Simulation summary

BeMgO2 (Pna21) by r²SCAN -> theoretical band gap of the nonpolar reference structure 4.42 eV
Hf2La2O7 (Cmc21) by r²SCAN -> theoretical band gap of the nonpolar reference structure 4.22 eV
Br3FeH4N (P1) by r2SCAN+U+rVV10 -> theoretical band gap of the nonpolar reference structure 3.21 eV
Ag2NiScF7 (Imm2) by r2SCAN+U -> theoretical band gap of the nonpolar reference structure 2.41 eV